tetragonal CaVIrGe$_2$ (space group I-4m2) / DFT-LDA / net spin moment 0.10 μB per atom
tetragonal NdBiSbO$_4$Br (space group I4/mmm) / v2-sregTM / largest atomic spin magnetic moment 2.757 μB